Formula & Symmetry & Case & Theory & Result \\
\hline
MgZnS2 & P3m1 & 2 + 2 superlattice & HISS & elastic Debye temperature 362.9 K \\
NaLiLaBiSe4 & Pm & 2 + 2 superlattice & r2SCAN & hole mass (harmonic mean over directions) 0.434 m_e \\
Ca$_{2}$Rh$_{2}$SiGeN$_{2}$ & P4mm & superlattice with 1/1 periodicity & HLE17 & density of states within about 0.4 eV of the Fermi level 0.207 states/eV per atom \\
h-TiAl$_{2}$ & - & - & MS-PBEl & formation energy -0.4 eV per atom \\